Relaxed structures from a DFT study of the reaction SiF4(g) → SiF3* + F* (dissociative adsorption; SiF3 goes to the C atom and F to the Si atom) at an atom of a step's edge and the lower terrace's nearest (bare C and bare Si) on otherwise H-covered 4H-SiC(0001) with bilayer steps

They can include metastable forms and reference structures, such as a clean host or a free molecule. Learned potentials proposed many of the starting structures, and made any amorphous part.

A slab (C80F4H62Si81), relaxed in r2SCAN+rVV10 with the first 96 atoms held:
227
Lattice="12.2996 0 0 0 21.3035 0 0 0 25" pbc="T T F"
H 0 1.775 6
H 3.075 1.775 6
H 6.15 1.775 6
H 9.225 1.775 6
H 1.537 4.438 6
H 4.612 4.438 6
H 7.687 4.438 6
H 10.762 4.438 6
H 0 7.101 6
H 3.075 7.101 6
H 6.15 7.101 6
H 9.225 7.101 6
H 1.537 9.764 6
H 4.612 9.764 6
H 7.687 9.764 6
H 10.762 9.764 6
H 0 12.427 6
H 3.075 12.427 6
H 6.15 12.427 6
H 9.225 12.427 6
H 1.537 15.09 6
H 4.612 15.09 6
H 7.687 15.09 6
H 10.762 15.09 6
H 0 17.753 6
H 3.075 17.753 6
H 6.15 17.753 6
H 9.225 17.753 6
H 1.537 20.416 6
H 4.612 20.416 6
H 7.687 20.416 6
H 10.762 20.416 6
C 0 1.775 7.08
C 3.075 1.775 7.08
C 6.15 1.775 7.08
C 9.225 1.775 7.08
C 1.537 4.438 7.08
C 4.612 4.438 7.08
C 7.687 4.438 7.08
C 10.762 4.438 7.08
C 0 7.101 7.08
C 3.075 7.101 7.08
C 6.15 7.101 7.08
C 9.225 7.101 7.08
C 1.537 9.764 7.08
C 4.612 9.764 7.08
C 7.687 9.764 7.08
C 10.762 9.764 7.08
C 0 12.427 7.08
C 3.075 12.427 7.08
C 6.15 12.427 7.08
C 9.225 12.427 7.08
C 1.537 15.09 7.08
C 4.612 15.09 7.08
C 7.687 15.09 7.08
C 10.762 15.09 7.08
C 0 17.753 7.08
C 3.075 17.753 7.08
C 6.15 17.753 7.08
C 9.225 17.753 7.08
C 1.537 20.416 7.08
C 4.612 20.416 7.08
C 7.687 20.416 7.08
C 10.762 20.416 7.08
Si 0 0 7.707
Si 3.075 0 7.707
Si 6.15 0 7.707
Si 9.225 0 7.707
Si 1.537 2.663 7.707
Si 4.612 2.663 7.707
Si 7.687 2.663 7.707
Si 10.762 2.663 7.707
Si 0 5.326 7.707
Si 3.075 5.326 7.707
Si 6.15 5.326 7.707
Si 9.225 5.326 7.707
Si 1.537 7.989 7.707
Si 4.612 7.989 7.707
Si 7.687 7.989 7.707
Si 10.762 7.989 7.707
Si 0 10.652 7.707
Si 3.075 10.652 7.707
Si 6.15 10.652 7.707
Si 9.225 10.652 7.707
Si 1.537 13.315 7.707
Si 4.612 13.315 7.707
Si 7.687 13.315 7.707
Si 10.762 13.315 7.707
Si 0 15.978 7.707
Si 3.075 15.978 7.707
Si 6.15 15.978 7.707
Si 9.225 15.978 7.707
Si 1.537 18.641 7.707
Si 4.612 18.641 7.707
Si 7.687 18.641 7.707
Si 10.762 18.641 7.707
C 0 0.007 9.546
C 3.075 0.008 9.546
C 6.15 0.008 9.546
C 9.225 0.007 9.546
C 1.537 2.651 9.578
C 4.612 2.652 9.579
C 7.687 2.651 9.578
C 10.762 2.65 9.578
C -0.001 5.298 9.601
C 3.074 5.3 9.603
C 6.15 5.299 9.602
C 9.224 5.298 9.601
C 1.536 7.968 9.603
C 4.613 7.964 9.597
C 7.687 7.97 9.603
C 10.762 7.969 9.603
C -0.001 10.645 9.609
C 3.072 10.633 9.601
C 6.151 10.647 9.606
C 9.224 10.645 9.608
C 1.538 13.32 9.605
C 4.619 13.322 9.6
C 7.689 13.321 9.595
C 10.763 13.321 9.595
C 0.001 15.994 9.6
C 3.076 15.994 9.601
C 6.15 15.995 9.601
C 9.225 15.995 9.6
C 1.538 18.677 9.65
C 4.613 18.677 9.65
C 7.687 18.677 9.65
C 10.762 18.677 9.649
Si 0 1.758 10.172
Si 3.075 1.758 10.172
Si 6.149 1.758 10.172
Si 9.224 1.757 10.172
Si 1.537 4.402 10.231
Si 4.612 4.404 10.231
Si 7.687 4.402 10.231
Si 10.762 4.402 10.23
Si -0.001 7.067 10.235
Si 3.074 7.07 10.238
Si 6.15 7.069 10.237
Si 9.224 7.068 10.234
Si 1.534 9.742 10.246
Si 7.686 9.746 10.245
Si 10.761 9.745 10.244
Si 4.613 9.755 10.237
Si 3.083 12.414 10.192
Si 6.155 12.427 10.215
Si 9.225 12.429 10.206
Si 12.297 12.427 10.212
Si 1.539 15.103 10.22
Si 4.613 15.102 10.218
Si 7.688 15.1 10.214
Si 10.763 15.1 10.214
Si 0 17.772 10.245
Si 3.075 17.773 10.245
Si 6.15 17.772 10.245
Si 9.225 17.772 10.245
Si 1.538 20.498 10.258
Si 4.612 20.498 10.258
Si 7.687 20.498 10.258
Si 10.762 20.497 10.258
H 6.156 12.457 11.703
H 9.226 12.464 11.698
H 12.29 12.461 11.703
H 1.537 15.101 11.71
H 4.614 15.096 11.709
H 7.688 15.093 11.705
H 10.763 15.093 11.704
H 0 17.736 11.736
H 3.075 17.736 11.736
H 6.15 17.736 11.736
H 9.225 17.736 11.736
C -0.001 1.589 12.048
C 3.075 1.591 12.048
C 6.149 1.591 12.048
C 9.224 1.589 12.048
C 1.536 4.295 12.118
C 4.611 4.3 12.119
C 7.687 4.295 12.118
C 10.761 4.296 12.117
C 3.068 6.995 12.127
C 6.153 6.994 12.126
C 9.224 6.995 12.122
C 12.297 6.995 12.122
C 4.607 9.523 12.065
C 1.528 9.645 12.119
C 7.69 9.645 12.121
C 10.759 9.639 12.119
Si 1.537 0.522 12.348
Si 4.612 0.523 12.348
Si 7.686 0.522 12.347
Si 10.762 0.521 12.347
H 1.532 10.663 12.536
H 7.691 10.659 12.543
H 10.759 10.654 12.541
Si 3.074 3.367 12.72
Si 6.149 3.367 12.72
Si 9.224 3.365 12.72
Si 12.298 3.365 12.72
Si 1.531 6.087 12.738
Si 4.611 6.094 12.739
Si 7.69 6.087 12.738
Si 10.76 6.088 12.735
Si 3.062 8.79 12.756
Si 6.155 8.788 12.757
Si 9.223 8.773 12.751
Si 12.295 8.774 12.751
H 1.538 21.205 13.699
H 4.612 21.205 13.699
H 7.686 21.205 13.699
H 10.762 21.203 13.698
F 3.384 11.904 14.063
H 3.074 3.353 14.21
H 6.149 3.353 14.21
H 9.224 3.352 14.21
H 12.298 3.352 14.21
H 1.528 6.092 14.23
H 4.612 6.098 14.23
H 7.693 6.093 14.229
H 10.76 6.095 14.226
H 3.075 8.794 14.246
H 6.139 8.785 14.247
H 9.223 8.774 14.241
H 12.296 8.775 14.241
F 5.931 11.75 14.279
Si 4.586 11.887 15.061
F 4.6 13.224 15.862
F 4.431 10.689 16.044

A slab (C80F4H62Si81), relaxed in r2SCAN+rVV10 with the first 96 atoms held:
227
Lattice="12.2996 0 0 0 21.3035 0 0 0 25" pbc="T T F"
H 0 1.775 6
H 3.075 1.775 6
H 6.15 1.775 6
H 9.225 1.775 6
H 1.537 4.438 6
H 4.612 4.438 6
H 7.687 4.438 6
H 10.762 4.438 6
H 0 7.101 6
H 3.075 7.101 6
H 6.15 7.101 6
H 9.225 7.101 6
H 1.537 9.764 6
H 4.612 9.764 6
H 7.687 9.764 6
H 10.762 9.764 6
H 0 12.427 6
H 3.075 12.427 6
H 6.15 12.427 6
H 9.225 12.427 6
H 1.537 15.09 6
H 4.612 15.09 6
H 7.687 15.09 6
H 10.762 15.09 6
H 0 17.753 6
H 3.075 17.753 6
H 6.15 17.753 6
H 9.225 17.753 6
H 1.537 20.416 6
H 4.612 20.416 6
H 7.687 20.416 6
H 10.762 20.416 6
C 0 1.775 7.08
C 3.075 1.775 7.08
C 6.15 1.775 7.08
C 9.225 1.775 7.08
C 1.537 4.438 7.08
C 4.612 4.438 7.08
C 7.687 4.438 7.08
C 10.762 4.438 7.08
C 0 7.101 7.08
C 3.075 7.101 7.08
C 6.15 7.101 7.08
C 9.225 7.101 7.08
C 1.537 9.764 7.08
C 4.612 9.764 7.08
C 7.687 9.764 7.08
C 10.762 9.764 7.08
C 0 12.427 7.08
C 3.075 12.427 7.08
C 6.15 12.427 7.08
C 9.225 12.427 7.08
C 1.537 15.09 7.08
C 4.612 15.09 7.08
C 7.687 15.09 7.08
C 10.762 15.09 7.08
C 0 17.753 7.08
C 3.075 17.753 7.08
C 6.15 17.753 7.08
C 9.225 17.753 7.08
C 1.537 20.416 7.08
C 4.612 20.416 7.08
C 7.687 20.416 7.08
C 10.762 20.416 7.08
Si 0 0 7.707
Si 3.075 0 7.707
Si 6.15 0 7.707
Si 9.225 0 7.707
Si 1.537 2.663 7.707
Si 4.612 2.663 7.707
Si 7.687 2.663 7.707
Si 10.762 2.663 7.707
Si 0 5.326 7.707
Si 3.075 5.326 7.707
Si 6.15 5.326 7.707
Si 9.225 5.326 7.707
Si 1.537 7.989 7.707
Si 4.612 7.989 7.707
Si 7.687 7.989 7.707
Si 10.762 7.989 7.707
Si 0 10.652 7.707
Si 3.075 10.652 7.707
Si 6.15 10.652 7.707
Si 9.225 10.652 7.707
Si 1.537 13.315 7.707
Si 4.612 13.315 7.707
Si 7.687 13.315 7.707
Si 10.762 13.315 7.707
Si 0 15.978 7.707
Si 3.075 15.978 7.707
Si 6.15 15.978 7.707
Si 9.225 15.978 7.707
Si 1.537 18.641 7.707
Si 4.612 18.641 7.707
Si 7.687 18.641 7.707
Si 10.762 18.641 7.707
C 0 0.005 9.546
C 3.075 0.004 9.546
C 6.15 0.005 9.546
C 9.224 0.005 9.546
C 1.538 2.648 9.578
C 4.612 2.647 9.577
C 7.686 2.648 9.577
C 10.761 2.647 9.578
C -0.001 5.294 9.6
C 3.076 5.298 9.598
C 6.146 5.297 9.595
C 9.223 5.296 9.6
C 1.536 7.965 9.598
C 4.609 7.998 9.632
C 7.686 7.967 9.601
C 10.761 7.967 9.602
C -0.001 10.642 9.608
C 6.148 10.645 9.618
C 9.222 10.643 9.61
C 3.073 10.651 9.624
C 1.537 13.323 9.59
C 4.614 13.317 9.601
C 7.7 13.328 9.575
C 10.766 13.32 9.594
C 0 15.994 9.599
C 3.076 15.994 9.6
C 6.151 15.993 9.599
C 9.227 15.996 9.6
C 1.538 18.676 9.649
C 4.613 18.675 9.649
C 7.687 18.676 9.649
C 10.763 18.677 9.649
Si 3.068 12.436 10.149
Si 0 1.755 10.172
Si 3.074 1.754 10.172
Si 6.149 1.754 10.172
Si 9.224 1.755 10.172
Si 1.537 4.399 10.228
Si 4.612 4.397 10.227
Si 7.685 4.4 10.227
Si 10.761 4.398 10.229
Si 3.074 7.066 10.23
Si 6.146 7.066 10.226
Si 9.223 7.064 10.233
Si 12.297 7.062 10.233
Si 1.53 9.736 10.246
Si 7.685 9.741 10.248
Si 10.759 9.742 10.245
Si -0.001 12.426 10.209
Si 6.176 12.434 10.191
Si 9.226 12.43 10.203
Si 1.538 15.106 10.216
Si 4.614 15.104 10.222
Si 7.69 15.1 10.211
Si 10.763 15.1 10.215
Si 0 17.771 10.245
Si 3.075 17.771 10.245
Si 6.15 17.77 10.245
Si 9.225 17.772 10.245
Si 4.612 9.788 10.316
Si 1.537 20.495 10.257
Si 4.612 20.494 10.257
Si 7.687 20.494 10.257
Si 10.762 20.496 10.257
H 6.279 12.474 11.655
H 9.215 12.468 11.694
H 12.298 12.461 11.699
H 1.531 15.097 11.704
H 4.618 15.101 11.709
H 7.689 15.08 11.7
H 10.764 15.092 11.704
H 0 17.734 11.736
H 3.075 17.735 11.736
H 6.15 17.734 11.736
H 9.225 17.737 11.736
F 3.024 12.468 11.76
C 3.074 1.583 12.047
C 6.149 1.583 12.047
C 9.223 1.584 12.047
C 12.298 1.584 12.047
C 1.536 4.287 12.114
C 4.61 4.284 12.113
C 7.684 4.289 12.113
C 10.759 4.288 12.116
C 3.074 6.974 12.109
C 6.142 6.976 12.097
C 9.22 6.987 12.121
C 12.293 6.98 12.119
C 1.528 9.606 12.111
C 7.676 9.623 12.124
C 10.757 9.63 12.118
Si 1.536 0.515 12.347
Si 4.611 0.515 12.347
Si 7.686 0.515 12.347
Si 10.761 0.516 12.346
C 4.604 9.721 12.278
H 1.532 10.615 12.54
H 10.762 10.642 12.548
H 7.67 10.635 12.553
Si 3.073 3.357 12.718
Si 6.148 3.357 12.718
Si 9.221 3.359 12.718
Si 12.297 3.358 12.718
Si 1.531 6.074 12.731
Si 4.612 6.072 12.726
Si 7.682 6.079 12.728
Si 10.757 6.077 12.734
Si 12.29 8.756 12.749
Si 3.04 8.723 12.77
Si 6.167 8.722 12.777
Si 9.222 8.764 12.754
F 5.096 12.503 13.368
Si 4.48 11.069 13.574
H 1.536 21.197 13.697
H 4.611 21.197 13.697
H 7.686 21.197 13.698
H 10.761 21.197 13.697
F 3 11.308 14.083
H -0.001 3.349 14.208
H 3.073 3.349 14.208
H 6.148 3.349 14.207
H 9.219 3.349 14.208
H 1.54 6.088 14.222
H 4.617 6.097 14.216
H 7.668 6.092 14.218
H 10.757 6.086 14.225
H 6.257 8.575 14.246
H 9.225 8.768 14.242
H 12.292 8.761 14.238
H 3.003 8.654 14.256
F 5.231 10.575 14.878

A slab (C80F4H62Si81), relaxed in r2SCAN+rVV10 with the first 96 atoms held:
227
Lattice="12.2996 0 0 0 21.3035 0 0 0 25" pbc="T T F"
H 0 1.775 6
H 3.075 1.775 6
H 6.15 1.775 6
H 9.225 1.775 6
H 1.537 4.438 6
H 4.612 4.438 6
H 7.687 4.438 6
H 10.762 4.438 6
H 0 7.101 6
H 3.075 7.101 6
H 6.15 7.101 6
H 9.225 7.101 6
H 1.537 9.764 6
H 4.612 9.764 6
H 7.687 9.764 6
H 10.762 9.764 6
H 0 12.427 6
H 3.075 12.427 6
H 6.15 12.427 6
H 9.225 12.427 6
H 1.537 15.09 6
H 4.612 15.09 6
H 7.687 15.09 6
H 10.762 15.09 6
H 0 17.753 6
H 3.075 17.753 6
H 6.15 17.753 6
H 9.225 17.753 6
H 1.537 20.416 6
H 4.612 20.416 6
H 7.687 20.416 6
H 10.762 20.416 6
C 0 1.775 7.08
C 3.075 1.775 7.08
C 6.15 1.775 7.08
C 9.225 1.775 7.08
C 1.537 4.438 7.08
C 4.612 4.438 7.08
C 7.687 4.438 7.08
C 10.762 4.438 7.08
C 0 7.101 7.08
C 3.075 7.101 7.08
C 6.15 7.101 7.08
C 9.225 7.101 7.08
C 1.537 9.764 7.08
C 4.612 9.764 7.08
C 7.687 9.764 7.08
C 10.762 9.764 7.08
C 0 12.427 7.08
C 3.075 12.427 7.08
C 6.15 12.427 7.08
C 9.225 12.427 7.08
C 1.537 15.09 7.08
C 4.612 15.09 7.08
C 7.687 15.09 7.08
C 10.762 15.09 7.08
C 0 17.753 7.08
C 3.075 17.753 7.08
C 6.15 17.753 7.08
C 9.225 17.753 7.08
C 1.537 20.416 7.08
C 4.612 20.416 7.08
C 7.687 20.416 7.08
C 10.762 20.416 7.08
Si 0 0 7.707
Si 3.075 0 7.707
Si 6.15 0 7.707
Si 9.225 0 7.707
Si 1.537 2.663 7.707
Si 4.612 2.663 7.707
Si 7.687 2.663 7.707
Si 10.762 2.663 7.707
Si 0 5.326 7.707
Si 3.075 5.326 7.707
Si 6.15 5.326 7.707
Si 9.225 5.326 7.707
Si 1.537 7.989 7.707
Si 4.612 7.989 7.707
Si 7.687 7.989 7.707
Si 10.762 7.989 7.707
Si 0 10.652 7.707
Si 3.075 10.652 7.707
Si 6.15 10.652 7.707
Si 9.225 10.652 7.707
Si 1.537 13.315 7.707
Si 4.612 13.315 7.707
Si 7.687 13.315 7.707
Si 10.762 13.315 7.707
Si 0 15.978 7.707
Si 3.075 15.978 7.707
Si 6.15 15.978 7.707
Si 9.225 15.978 7.707
Si 1.537 18.641 7.707
Si 4.612 18.641 7.707
Si 7.687 18.641 7.707
Si 10.762 18.641 7.707
C 0 0.005 9.546
C 3.075 0.004 9.546
C 6.15 0.005 9.546
C 9.224 0.005 9.546
C 1.538 2.649 9.578
C 4.612 2.647 9.577
C 7.686 2.649 9.577
C 10.761 2.648 9.578
C -0.001 5.295 9.6
C 3.076 5.298 9.598
C 6.146 5.297 9.595
C 9.224 5.296 9.6
C 1.536 7.965 9.598
C 4.61 7.998 9.632
C 7.686 7.967 9.601
C 10.761 7.967 9.602
C -0.001 10.642 9.609
C 6.148 10.645 9.618
C 9.222 10.643 9.61
C 3.073 10.65 9.623
C 1.536 13.323 9.589
C 4.613 13.316 9.603
C 7.7 13.328 9.575
C 10.765 13.32 9.594
C 0 15.995 9.598
C 3.076 15.994 9.599
C 6.151 15.992 9.599
C 9.227 15.996 9.599
C 1.538 18.676 9.649
C 4.613 18.675 9.649
C 7.688 18.675 9.649
C 10.762 18.676 9.649
Si 3.066 12.435 10.149
Si 0 1.756 10.172
Si 3.074 1.755 10.172
Si 6.149 1.755 10.172
Si 9.224 1.755 10.172
Si 1.537 4.4 10.228
Si 4.612 4.398 10.227
Si 7.685 4.4 10.227
Si 10.761 4.398 10.229
Si 3.074 7.067 10.23
Si 6.146 7.066 10.226
Si 9.223 7.064 10.233
Si 12.297 7.062 10.233
Si 1.53 9.736 10.246
Si 7.686 9.741 10.249
Si 10.759 9.743 10.245
Si 6.177 12.434 10.191
Si 9.226 12.43 10.203
Si 12.298 12.426 10.209
Si 1.538 15.106 10.216
Si 4.614 15.104 10.222
Si 7.69 15.1 10.211
Si 10.763 15.1 10.214
Si 0 17.771 10.244
Si 3.075 17.771 10.245
Si 6.15 17.77 10.245
Si 9.226 17.772 10.245
Si 4.612 9.788 10.315
Si 1.537 20.495 10.257
Si 4.612 20.495 10.257
Si 7.687 20.495 10.257
Si 10.762 20.496 10.257
H 6.285 12.47 11.655
H 9.216 12.468 11.694
H 12.298 12.461 11.699
H 1.532 15.097 11.704
H 4.618 15.103 11.709
H 7.688 15.08 11.7
H 10.764 15.092 11.704
H 0 17.735 11.736
H 3.075 17.735 11.736
H 6.151 17.734 11.736
H 9.225 17.736 11.736
F 3.012 12.462 11.76
C -0.001 1.584 12.047
C 3.074 1.583 12.047
C 6.149 1.583 12.047
C 9.223 1.584 12.047
C 1.536 4.288 12.114
C 4.611 4.285 12.113
C 7.684 4.289 12.113
C 10.759 4.288 12.116
C 3.075 6.975 12.109
C 6.142 6.977 12.097
C 9.221 6.987 12.121
C 12.294 6.981 12.119
C 1.528 9.607 12.112
C 7.677 9.622 12.124
C 10.757 9.631 12.118
Si 1.536 0.516 12.347
Si 4.612 0.515 12.347
Si 7.686 0.515 12.347
Si 10.761 0.516 12.347
C 4.605 9.724 12.276
H 1.532 10.615 12.541
H 10.762 10.642 12.548
H 7.671 10.635 12.554
Si 3.073 3.358 12.718
Si 6.149 3.358 12.717
Si 9.222 3.359 12.718
Si 12.297 3.359 12.718
Si 1.532 6.076 12.731
Si 4.612 6.073 12.725
Si 7.682 6.079 12.728
Si 10.757 6.078 12.734
Si 12.29 8.756 12.749
Si 3.042 8.725 12.77
Si 6.166 8.723 12.777
Si 9.222 8.764 12.754
F 5.067 12.525 13.345
Si 4.486 11.079 13.565
H 1.536 21.198 13.698
H 4.612 21.198 13.698
H 7.686 21.198 13.698
H 10.761 21.199 13.698
F 3.011 11.291 14.097
H 3.073 3.349 14.208
H 6.148 3.349 14.207
H -0.001 3.35 14.208
H 9.22 3.35 14.208
H 1.541 6.089 14.222
H 4.617 6.097 14.216
H 7.668 6.092 14.218
H 10.758 6.087 14.225
H 6.252 8.573 14.246
H 9.225 8.768 14.243
H 12.293 8.761 14.238
H 3.008 8.652 14.256
F 5.274 10.607 14.855

A slab (C80F4H62Si81), relaxed in r2SCAN+rVV10 with the first 96 atoms held:
227
Lattice="12.2996 0 0 0 21.3035 0 0 0 25" pbc="T T F"
H 0 1.775 6
H 3.075 1.775 6
H 6.15 1.775 6
H 9.225 1.775 6
H 1.537 4.438 6
H 4.612 4.438 6
H 7.687 4.438 6
H 10.762 4.438 6
H 0 7.101 6
H 3.075 7.101 6
H 6.15 7.101 6
H 9.225 7.101 6
H 1.537 9.764 6
H 4.612 9.764 6
H 7.687 9.764 6
H 10.762 9.764 6
H 0 12.427 6
H 3.075 12.427 6
H 6.15 12.427 6
H 9.225 12.427 6
H 1.537 15.09 6
H 4.612 15.09 6
H 7.687 15.09 6
H 10.762 15.09 6
H 0 17.753 6
H 3.075 17.753 6
H 6.15 17.753 6
H 9.225 17.753 6
H 1.537 20.416 6
H 4.612 20.416 6
H 7.687 20.416 6
H 10.762 20.416 6
C 0 1.775 7.08
C 3.075 1.775 7.08
C 6.15 1.775 7.08
C 9.225 1.775 7.08
C 1.537 4.438 7.08
C 4.612 4.438 7.08
C 7.687 4.438 7.08
C 10.762 4.438 7.08
C 0 7.101 7.08
C 3.075 7.101 7.08
C 6.15 7.101 7.08
C 9.225 7.101 7.08
C 1.537 9.764 7.08
C 4.612 9.764 7.08
C 7.687 9.764 7.08
C 10.762 9.764 7.08
C 0 12.427 7.08
C 3.075 12.427 7.08
C 6.15 12.427 7.08
C 9.225 12.427 7.08
C 1.537 15.09 7.08
C 4.612 15.09 7.08
C 7.687 15.09 7.08
C 10.762 15.09 7.08
C 0 17.753 7.08
C 3.075 17.753 7.08
C 6.15 17.753 7.08
C 9.225 17.753 7.08
C 1.537 20.416 7.08
C 4.612 20.416 7.08
C 7.687 20.416 7.08
C 10.762 20.416 7.08
Si 0 0 7.707
Si 3.075 0 7.707
Si 6.15 0 7.707
Si 9.225 0 7.707
Si 1.537 2.663 7.707
Si 4.612 2.663 7.707
Si 7.687 2.663 7.707
Si 10.762 2.663 7.707
Si 0 5.326 7.707
Si 3.075 5.326 7.707
Si 6.15 5.326 7.707
Si 9.225 5.326 7.707
Si 1.537 7.989 7.707
Si 4.612 7.989 7.707
Si 7.687 7.989 7.707
Si 10.762 7.989 7.707
Si 0 10.652 7.707
Si 3.075 10.652 7.707
Si 6.15 10.652 7.707
Si 9.225 10.652 7.707
Si 1.537 13.315 7.707
Si 4.612 13.315 7.707
Si 7.687 13.315 7.707
Si 10.762 13.315 7.707
Si 0 15.978 7.707
Si 3.075 15.978 7.707
Si 6.15 15.978 7.707
Si 9.225 15.978 7.707
Si 1.537 18.641 7.707
Si 4.612 18.641 7.707
Si 7.687 18.641 7.707
Si 10.762 18.641 7.707
C 0 0.007 9.546
C 3.075 0.008 9.546
C 6.15 0.008 9.546
C 9.225 0.007 9.546
C 1.537 2.651 9.579
C 4.612 2.652 9.579
C 7.687 2.651 9.578
C 10.762 2.65 9.578
C -0.001 5.298 9.601
C 3.074 5.299 9.603
C 6.15 5.299 9.602
C 9.224 5.298 9.601
C 1.536 7.968 9.603
C 4.613 7.963 9.597
C 7.687 7.97 9.603
C 10.762 7.969 9.603
C 0 10.645 9.609
C 3.072 10.632 9.601
C 6.151 10.647 9.606
C 9.224 10.645 9.608
C 1.537 13.32 9.605
C 4.619 13.322 9.601
C 7.689 13.321 9.595
C 10.763 13.321 9.595
C 0.001 15.994 9.6
C 3.076 15.994 9.601
C 6.15 15.994 9.601
C 9.225 15.995 9.6
C 1.538 18.677 9.65
C 4.613 18.677 9.65
C 7.687 18.677 9.65
C 10.762 18.677 9.649
Si 0 1.758 10.172
Si 3.075 1.758 10.172
Si 6.15 1.758 10.172
Si 9.225 1.757 10.172
Si 1.537 4.402 10.231
Si 4.612 4.404 10.231
Si 7.687 4.402 10.231
Si 10.762 4.402 10.23
Si -0.001 7.067 10.235
Si 3.074 7.07 10.238
Si 6.15 7.069 10.237
Si 9.224 7.068 10.234
Si 1.534 9.741 10.245
Si 7.687 9.746 10.245
Si 10.761 9.745 10.244
Si 4.613 9.754 10.235
Si 3.083 12.414 10.19
Si 6.155 12.427 10.215
Si 9.225 12.429 10.206
Si 12.297 12.427 10.212
Si 1.539 15.103 10.22
Si 4.613 15.103 10.219
Si 7.688 15.1 10.214
Si 10.763 15.101 10.214
Si 0 17.772 10.245
Si 3.075 17.773 10.245
Si 6.15 17.772 10.245
Si 9.225 17.772 10.245
Si 1.538 20.498 10.258
Si 4.612 20.498 10.258
Si 7.687 20.498 10.258
Si 10.762 20.497 10.258
H 6.155 12.456 11.704
H 9.226 12.464 11.698
H 12.291 12.462 11.703
H 1.537 15.099 11.71
H 4.612 15.094 11.71
H 7.687 15.092 11.705
H 10.763 15.092 11.704
H 0 17.735 11.736
H 3.075 17.736 11.736
H 6.15 17.736 11.736
H 9.225 17.736 11.736
C -0.001 1.589 12.048
C 3.075 1.591 12.048
C 6.149 1.591 12.048
C 9.224 1.589 12.048
C 1.536 4.296 12.118
C 4.612 4.3 12.119
C 7.687 4.296 12.118
C 10.761 4.296 12.118
C 3.068 6.995 12.128
C 6.154 6.994 12.126
C 9.224 6.996 12.122
C 12.297 6.996 12.122
C 4.608 9.523 12.063
C 1.529 9.647 12.119
C 7.69 9.646 12.121
C 10.76 9.639 12.119
Si 1.537 0.522 12.347
Si 4.612 0.523 12.348
Si 7.687 0.522 12.347
Si 10.762 0.521 12.347
H 1.533 10.664 12.535
H 7.693 10.66 12.543
H 10.759 10.654 12.541
Si 3.074 3.367 12.72
Si 6.149 3.367 12.72
Si 9.225 3.365 12.72
Si 12.298 3.365 12.72
Si 1.531 6.087 12.739
Si 4.611 6.094 12.739
Si 7.691 6.087 12.738
Si 10.761 6.088 12.735
Si 3.063 8.791 12.757
Si 6.156 8.788 12.757
Si 9.224 8.773 12.751
Si 12.296 8.775 12.751
H 1.538 21.205 13.699
H 4.612 21.205 13.699
H 7.686 21.205 13.699
H 10.762 21.204 13.699
F 3.383 11.876 14.066
H 3.074 3.354 14.21
H 6.15 3.354 14.21
H 9.225 3.352 14.21
H 12.298 3.352 14.21
H 1.528 6.092 14.23
H 4.612 6.099 14.23
H 7.693 6.093 14.229
H 10.76 6.095 14.226
H 0 8.778 14.242
H 3.078 8.798 14.247
H 6.137 8.787 14.247
H 9.224 8.775 14.241
F 5.934 11.739 14.257
Si 4.598 11.922 15.046
F 4.622 13.305 15.764
F 4.459 10.784 16.1
